Calculated properties

Formula  Symmetry  Theory  Remark  Convex hull distance ΔE_hull [meV/atom]  ρ_calc [g/cm3]  Formation energy with SOC [eV per atom]
Tl₃TmY₂S₆  C2/m, no. 12  r2SCAN+rVV10  4f levels left out  1  6.26  -1.705